Computed values

Compound	Theory	Rigidity modulus [GPa]	Tensile modulus [GPa]
marcasite-type osmium ditelluride	r²SCAN	85	210